| compound | symmetry | case | functional | smallest-magnitude principal value of the ¹³C hyperfine tensor [MHz] | intermediate-magnitude principal value of the ¹³C hyperfine tensor [MHz] | principal ¹³C hyperfine coupling constant of largest magnitude [MHz] | core-polarization correction to the ¹³C Fermi-contact hyperfine coupling [MHz] |
|---|---|---|---|---|---|---|---|
| cubic diamond (C) | - | substitutional Ni, charge +1, spin 1/2, about C2v symmetry, nucleus: C with 3 C at 1.47 to 1.52 Å and 1 Ni at 1.75 Å, 1.75 Å from the atom with the most spin, mean of 2 alike | DFT-HSE06 | 12.3 | 12.7 | 103 | -35.6 |
| 3C-CSi | F-43m | substitutional Cu on the Si site, 3C polytype, charge +1, spin 1, about C3v symmetry, nucleus: C with 4 Si at 1.88 to 1.89 Å, 4.76 Å from the atom with the most spin, mean of 6 alike | DFT-HSE06 | 3.35 | 3.40 | 9.96 | -2.29 |